Computed values

With r²SCAN, we obtain for the vacancy–hydrogen complex (V(Be)–H(i)) in bromellite (BeO) (charge 0, C1 symmetry, atom: the defect's H, with 1 O as neighbours) a distance H···O (to the nearest acceptor that the O-H faces) of 2.04 Å, a distance O···O (to the nearest acceptor that the O-H faces) of 2.81 Å and an angle O-H···O (to the nearest acceptor that the O-H faces) of 133 degrees.